Computed values

Compound	Space group	System	Functional	Remark	Overall reaction energy per atom removed [eV]
fluorinated α-Al2O3(0001), with 10.2 F per nm²	-	reaction Al* + 3 F* + 2 iPrOH(g) → Al vacancy + AlF(OiPr)2(g) + 2 HF(g) at a top Al atom (originally bonded to 3 F and 3 O), in a rebuilt form of the surface, 1.37 nm² cell	HSE06-D3(BJ)//r2SCAN+rVV10	r2SCAN+rVV10 missed its lab check on which materials etch; the surface has many rebuilt forms, and lower ones may exist	5.45
amorphous ZrF4 model	-	reaction Zr* + 4 F* + 2 HI(g) → Zr vacancy + ZrF2I2(g) + 2 HF(g) at a top Zr atom (originally bonded to 6 F), surface unit cell of 1.39 nm²	HSE06-D3(BJ)//r2SCAN+rVV10	r2SCAN+rVV10 missed its lab check on which materials etch; one site of one small amorphous model	3.18
(10-14) surface of MnCl2	-	reaction Mn* + 2 Cl* + 2 HCOOH(g) → Mn vacancy + Mn(HCOO)2(g) + 2 HCl(g) at a top Mn atom (originally bonded to 5 Cl), surface unit cell of 1.58 nm²	ωB97M-V//r2SCAN+rVV10	r2SCAN+rVV10 missed its lab check on which materials etch	3.38
(10-10) surface of LaCl3	-	reaction La* + 3 Cl* + 3 CF3COOH(g) → La vacancy + La(CF3COO)3(g) + 3 HCl(g) at a top La atom (originally bonded to 8 Cl), surface unit cell of 1.96 nm²	RPBE//r2SCAN+rVV10	r2SCAN+rVV10 missed its lab check on which materials etch	2.02
fluorinated rutile SnO2(110) surface with F coverage of 9.3 nm⁻²	-	reaction Sn* + 4 F* + SiBr4(g) → Sn vacancy + SnF3Br(g) + SiFBr3(g) at a top Sn atom (originally bonded to 5 O and 1 F), surface unit cell of 1.29 nm²	rev-vdW-DF2//r2SCAN+rVV10	r2SCAN+rVV10 missed its lab check on which materials etch; sensitive to the slab's thickness	3.59
(111) surface of CaF2	-	reaction Ca* + 2 F* + 2 SiBr4(g) → Ca vacancy + CaBr2(g) + 2 SiFBr3(g) at a top Ca atom (originally bonded to 7 F), surface unit cell of 1.52 nm²	r2SCAN+rVV10	this method missed its lab check on which materials etch	4.79
TiO2 bulk	P42/mnm	etch reaction TiO2(s) + 4 Htfac(g) → Ti(tfac)4(g) + 2 H2O(g) (tfac = trifluoroacetylacetonate)	RPBE//r2SCAN+rVV10	only r2SCAN+rVV10 has a lab check's verdict	1.01
α-AlF3(01-12) at the pentacoordinated surface site	-	reaction Al* + 3 F* + CF3COOH(g) → Al vacancy + AlF2(CF3COO)(g) + HF(g) at a top Al atom (originally bonded to 5 F), surface unit cell of 1.92 nm²	r2SCAN+rVV10	this method missed its lab check on which materials etch	5.46